monoclinic sodium metaantimonite [C2/c, no. 15] was studied in PBEsol (remark: doubtful), where its relative permittivity ε$_{r}$ (electronic contribution, averaged over directions) equals 4.663 and its directionally averaged long-wavelength refractive index equals 2.159.

Within EV93, trigonal Ba$_{2}$OsO$_{6}$ [P$\bar{3}$m1, no. 164] is found to have a relative permittivity ε$_{r}$ (electronic contribution, averaged over directions) of 5.586 and a directionally averaged long-wavelength refractive index of 2.363.

cubic LiCu$_{3}$TiTe$_{4}$ [P$\bar{4}$3m, no. 215] ((111)-plane biaxial strain: +1.5%) was studied in HLE16, where its relative permittivity ε$_{r}$ (electronic contribution, averaged over directions) equals 6.899 and its directionally averaged long-wavelength refractive index equals 2.627.

Within r2SCAN+D3(BJ)-ATM, monoclinic K$_{4}$H$_{2}$SeSI$_{2}$ [Pm, no. 6] is found to have a relative permittivity ε$_{r}$ (electronic contribution, averaged over directions) of 2.817 and a directionally averaged long-wavelength refractive index of 1.679.

Within r2SCAN, monoclinic PbSn$_{2}$ZnSe$_{4}$ [Cm, no. 8] (remark: doubtful) is found to have a relative permittivity ε$_{r}$ (electronic contribution, averaged over directions) of 10.73 and a directionally averaged long-wavelength refractive index of 3.276.

Within PBEsol, rhombohedral cadmium metastannate [R3c, no. 161] (remark: doubtful) is found to have a relative permittivity ε$_{r}$ (electronic contribution, averaged over directions) of 5.304, a κ$_{l}$,avg (300 K) of 7.098 W m-1 K-1, a κ$_{lat}$ ⊥ c at 300 K of 7.243 W m-1 K-1 and a directionally averaged long-wavelength refractive index of 2.303.

Al2Si2AsP [Cm] was studied in PBEsol (remark: doubtful), where its relative permittivity ε$_{r}$ (electronic contribution, averaged over directions) equals 10.66 and its directionally averaged long-wavelength refractive index equals 3.266.

orthorhombic GaAl$_{2}$As$_{3}$ [Cmc2$_{1}$, no. 36] was studied in PBEsol (remark: doubtful), where its relative permittivity ε$_{r}$ (electronic contribution, averaged over directions) equals 10.53, its κ$_{l}$,avg (300 K) equals 28.96 W m-1 K-1, its Tr(κ$_{L}$)/3 at 300 K with zero isotopic mass variance equals 29.20 W m-1 K-1 and its directionally averaged long-wavelength refractive index equals 3.246.